Simulation summary

Crystal, Symmetry, Method, Formation energy from the elements [eV per atom]
Sm2Pt2O7 pyrochlore, -, r2SCAN, -2.2
monoclinic Mg5HgO6, C2/m, r2SCAN, -2.4